When NV⁻ (diamond host, strain (+2, +0.6, 0)%) is calculated with VASP (PBE), the zero-field splitting parameter D is 2761 MHz and the electron–nuclear dipolar coupling b for the ¹³C nucleus at C1 is 26.5 MHz.

We ran VASP (PBE) on the NV defect (q = −1) in 3C-SiC with Sn in three back positions and strain components of 0%, 0% and −2% and found that its zero-field splitting parameter D is 1493 MHz, its Fermi contact hyperfine coupling a of ¹³C at C1 is 62.3 MHz and its electron–nuclear dipolar coupling b for the ¹³C nucleus at C1 is 20.9 MHz.

We ran our DFT code (PBE, 216 sites) on VV⁰ with Sn at a back site in 3C-SiC strained by (+0.4%, −0.6%, −0.2%) and found that its zero-field splitting parameter D is 946.1 MHz, its Fermi contact hyperfine coupling a of ¹³C at C1 is 78.9 MHz and its electron–nuclear dipolar coupling b for the ¹³C nucleus at C1 is 19.2 MHz.